DFT results

At the HSE level, the (0001) surface of Pd3Te2 (R32) (7.9 Å film) shows a theoretical band gap of 0.00 eV.
According to HSE12, the Ba5Bi2O2 (001) surface (C2/m) (15.5 Å thick) has a theoretical band gap of 1.34 eV.
At the HISS level, the CrNi2 (001) surface (I4/mmm) (10.7 Å thick) shows a theoretical band gap of 0.00 eV.
At the HSE12s level, the Ca2H6Ru (111) surface (Fm-3m) (16.4 Å thick) shows a theoretical band gap of 4.06 eV.
At the GGA-PBEsol level, the Ag3PtZn4 (110) surface (P4/mmm) (4.1 Å thick) shows a theoretical band gap of 0.00 eV.
According to HSE, Zr2FeIn (P4/mmm) has a theoretical band gap of 0.00 eV.
At the r²SCAN level, the GeSiTi (010) surface (Fdd2) (6.5 Å thick) shows a theoretical band gap of 0.00 eV.
According to HSE, the AuIn3Ni2Y3 (10-10) surface (P-62m) (13.0 Å thick) has a theoretical band gap of 0.00 eV.
At the HISS level, the Cu3Ni2Ru2 (11-20) surface (R3m) (5.1 Å thick) shows a theoretical band gap of 0.00 eV.
According to MS0, the CuGa5Ti4 (110) surface (P4/m) (17.5 Å thick) has a theoretical band gap of 0.00 eV.
At the vdW-DF3-opt2 level, the S5TeZn6 (100) surface (C2) (17.4 Å thick) shows a theoretical band gap of 1.62 eV.
According to HSE, N6Y5Zr (C2/m) has a theoretical band gap of 0.00 eV.
According to HSE, a (100)-cut slab of AgBaSb (thickness: approx. 7 Å, indexing: ordered cell, substitution: Au for outermost Ag) has a theoretical band gap of 0.00 eV.
At the GGA-PBEsol level, the (010) surface of Ca3Al2Ge4 (C2/m) (4.1 Å film) shows a theoretical band gap of 0.00 eV.
According to GGA-PBEsol, a (110)-cut slab of AlDy (~10 Å thick) has a theoretical band gap of 0.00 eV.
At the GGA-PBEsol level, RbCuMnTe2 (F222) shows a theoretical band gap of 0.00 eV.